Simulation summary

We ran GGA-PBEsol on a (100)-oriented VW₃Ge₂Si₆ surface (space group C2/m) (11.8 Å film) and found that its work function Φ is 4.51 eV.
When a (101̄0)-oriented film of Zn (zinc) (about 11 Å thick) is calculated with rev-vdW-DF2, the work function Φ is 4.46 eV.